NbMoN2 (P-6) was studied in LDA, where its D(E) averaged from about 0.4 eV below to about 0.4 eV above EF equals 0.478 states/eV per atom.
Within LDA, TiTaC2 (P2/m) (+1.5% [001] uniaxial strain) is found to have a D(E) averaged from about 0.4 eV below to about 0.4 eV above EF of 0.297 states/eV per atom.
W3NbS7Se (P3m1) was studied in PBE+D3(BJ), where its D(E) averaged from about 0.4 eV below to about 0.4 eV above EF equals 0.191 states/eV per atom.
Within r²SCAN, VWSe2Te2 (P3m1) (in the NbWSe2Te2 lattice) is found to have a D(E) averaged from about 0.4 eV below to about 0.4 eV above EF of 0.199 states/eV per atom, a spin polarization ratio near the Fermi energy of -11.95 % and a largest local magnetic moment (spin contribution) of 1.058 μB.
Within PBEsol, PtCoNiPdSi8 (R3m) is found to have a D(E) averaged from about 0.4 eV below to about 0.4 eV above EF of 0.232 states/eV per atom.
Within PBEsol, VMo4Si10 (I4/mmm) (+0.8% [001] uniaxial strain) is found to have a D(E) averaged from about 0.4 eV below to about 0.4 eV above EF of 0.207 states/eV per atom, an energy relative to the unstrained structure of 1.130 meV atom⁻¹ and a σ (uniaxial, tension positive) of 3.578 GPa.
BaMg14Ga (Amm2) was studied in vdW-DF, where its D(E) averaged from about 0.4 eV below to about 0.4 eV above EF equals 0.460 states/eV per atom.
ReVS4 (P-3m1) was studied in LDA, where its D(E) averaged from about 0.4 eV below to about 0.4 eV above EF equals 0.774 states/eV per atom and its largest local magnetic moment (spin contribution) equals 0.000 μB.